monoclinic Ni3Al4 intermetallic in C2/m was studied in GGA-PBE, where its density of states N(E) averaged over approximately EF ± 0.2 eV equals 0.506 states/eV per atom.
A (11-20) slab of ThPb intermetallic (~9 Å thick, outermost Pb replaced by Ge) was studied in GGA-PBEsol, where its density of states N(E) averaged over approximately EF ± 0.2 eV equals 0.819 states/eV per atom.
Within PW91, tetragonal ordered Hf0.5Zr0.5Zn in P4mm is found to have a density of states N(E) averaged over approximately EF ± 0.2 eV of 0.678 states/eV per atom.
Within r²SCAN, L12 LaPd3 (111) in Pm-3m (7.2 Å thick film) is found to have a density of states N(E) averaged over approximately EF ± 0.2 eV of 0.439 states/eV per atom.
The (110) surface plane of orthorhombic MnCoPdNi intermetallic in Pmm2 (6.4 Å thick film) was studied in revPBE, where its density of states N(E) averaged over approximately EF ± 0.2 eV equals 0.886 states/eV per atom, its spin polarization near the Fermi level equals -67.18 % and its maximum site-projected spin moment equals 3.984 Bohr magnetons.
L12 TiZn3 (111) in Pm-3m (4.5 Å thick film) was studied in optB86b-vdW (remark: doubtful), where its density of states N(E) averaged over approximately EF ± 0.2 eV equals 0.670 states/eV per atom.
hexagonal aluminum boride AlB2 (11-20) in P6/mmm (10.5 Å thick film) was studied in rSCAN, where its density of states N(E) averaged over approximately EF ± 0.2 eV equals 0.157 states/eV per atom.
Within GGA-PBEsol, the (11-20) surface plane of rhombohedral RuRh intermetallic in R-3m (6.7 Å thick film) is found to have a density of states N(E) averaged over approximately EF ± 0.2 eV of 1.508 states/eV per atom.
The (001) surface of Pd3Ni in C2/c (6.6 Å film) was studied in DFT-LDA, where its density of states N(E) averaged over approximately EF ± 0.2 eV equals 1.914 states/eV per atom, its spin polarization near the Fermi level equals -62.41 % and its maximum site-projected spin moment equals 0.957 Bohr magnetons.
Within optB86b-vdW, orthorhombic Ge2Si4W3 (100) in Fmm2 (9.2 Å thick film) is found to have a density of states N(E) averaged over approximately EF ± 0.2 eV of 0.585 states/eV per atom.
Within DFT-LDA, tetragonal CuI2O2Sr2 in I4/mmm is found to have a density of states N(E) averaged over approximately EF ± 0.2 eV of 0.157 states/eV per atom.
Within vdW-DF-C09, hexagonal calcium magnesium silicide CaMgSi (11-20) in P-6m2 (9.1 Å thick film) is found to have a density of states N(E) averaged over approximately EF ± 0.2 eV of 0.598 states/eV per atom.
Within r²SCAN, tetragonal AsCuSiZr (100) in P4/nmm (3.6 Å thick film) is found to have a density of states N(E) averaged over approximately EF ± 0.2 eV of 0.589 states/eV per atom.
The (11-20) surface of TiNbRu4Al2 in R-3m (10.7 Å film) was studied in GGA-PBEsol (remark: doubtful), where its density of states N(E) averaged over approximately EF ± 0.2 eV equals 0.486 states/eV per atom.
Within GGA-PBE, the (111) surface plane of cubic CuNi3 intermetallic in Pm-3m (10.1 Å thick film) (remark: doubtful) is found to have a density of states N(E) averaged over approximately EF ± 0.2 eV of 1.291 states/eV per atom and a spin polarization near the Fermi level of -61.03 %.
hexagonal tantalum germanide TaGe2 (0001) in P6222 (11.2 Å thick film) was studied in GGA-PBE, where its density of states N(E) averaged over approximately EF ± 0.2 eV equals 0.699 states/eV per atom.